First-principles data

Q: What does transition-state theory on ωB97M-V//r²SCAN+rVV10 give for the reaction O-H* + SiMe3(NHSiMe3) → O-SiMe3* + SiMe3(NH2) (SiMe3(NHSiMe3) = hexamethyldisilazane) on methylated amorphous SiO2 with 2.8 Si-CH3/nm² and 1.4 OH/nm² (model of SiOCH) (at a gas pressure of 10 Pa, in a 1.45 nm² simulation cell) (remark: r2SCAN+rVV10 missed its lab check on sticking probabilities; one patch of a glass that a learned potential made; the slab may have a lower form)?
A: The Arrhenius activation energy for reaction from the adsorbed state (250 °C) is 0.81 eV, the lg(k/s⁻¹) for the reaction starting from the adsorbed state, 250 °C is 3.7, the common logarithm of the rate coefficient for the reverse process (per second) at 250 °C is -0.4 and the base-10 logarithm of the reactive sticking coefficient, 250 °C is -6.4.

Task: estimate the transition-state theory on r²SCAN+rVV10 result for the reaction N-H* + MoCl5 → N-MoCl4* + HCl at a full inhibitor layer of hexafluoroacetylacetone (enol) (bound by Hhfac + NH2* → C5HO2F6* + NH3; 1.7 per nm²) on amorphous Si3N4 with 4.3 NH2 and 4.3 NH per 100 Å² of surface (at a gas pressure of 10 Pa, in a 1.16 nm² simulation cell) (remark: not checked against measurements; its edge-sharing tetrahedra may be unusually reactive; one patch of a glass that a learned potential made; the slab has a lower form; with estimated vibrations).
Answer: Arrhenius activation energy for reaction from the adsorbed state (400 °C) 1.16 eV, lg(A/s⁻¹) for the forward reaction of the adsorbed reactant, T = 400 °C 11.5, lg(k/s⁻¹) for the reaction starting from the adsorbed state, 400 °C 2.8, common logarithm of the rate coefficient for the reverse process (per second) at 400 °C 11.0 and base-10 logarithm of the reactive sticking coefficient, 400 °C -9.9